Calculated properties

When tetragonal WSi₂ (-1.5% biaxial strain in the (100) plane) is calculated with LDA+SOC, the density of states within about 0.2 eV of the Fermi energy is 0.092 states/eV per atom. We ran DFT-PBEsol on ordered Hf₀.₅Ti₀.₅O₂ (I4̄m2, tetragonal) (+2% uniaxial strain along [001]) and found that its strain-induced change in total energy is 1.817 meV atom⁻¹ and its uniaxial stress σ (positive in tension) is 2.483 GPa.